## Ag₂S (space group Cmcm)
r2SCANh results
calculated smallest direct gap: 2.19 eV
density: 6.66 g/cm^3
experiment: Ag2S (P21/c): band gap = 1.1 eV (approximate value); Ag2S (argentite/acanthite): density = 7.3 g/cm³

## ZnP2O6 (space group C2/c)
DFT-PBE results
magnetic moment per atom: 0.00 μ_B/atom

## InAuTi (space group P6₃/mmc), spin polarization neglected
DFT (r2SCAN) results
density: 10.80 g/cm^3
cohesion energy: 3.81 eV atom⁻¹
electronic density of states at the Fermi level N(EF): 0.964 per eV per atom

## PdNiCo₂ (space group P4/nmm), j: 0.45, double counting: fixed, kelvin: 600
PBEsol+DMFT at 600 K with J = 0.45 eV and a fixed double counting results
proportion of states on the magnetic ions at the poorer edge of the DMFT band gap, defined as 0 if the gap is absent or set by a broad band: 0.0 %

## Fe₂Sr₃O₅ (space group Cmmm)
r2SCAN linear response, mean field results
Néel temperature in the mean-field approximation (linear response): 497 K

## ZrNiSb (space group Pnma)
DFT-PBE results
magnetic moment per atom: 0.00 μ_B/atom

## Hg3Ga6S11 (space group P1)
DFT (r2SCAN) results
magnetic moment per atom: 0.00 μ_B/atom

## NiHf2Te4 (space group Cm)
r2SCAN+rVV10 results
density: 7.72 g/cm^3
formation energy with respect to competing phases: 7 meV/atom
cohesion energy: 4.90 eV atom⁻¹
electronic density of states at the Fermi level N(EF): 0.08 per eV per atom